B2GP-PLYP-D3(BJ)//ωB97X-D3(BJ) predicts that I⁻ production by DEA to gas-phase SiFBrI$_2$ with SiFBrI as the neutral fragment (remark: not checked against measurements) has a thermochemical threshold energy at 0 K of 0.11 eV.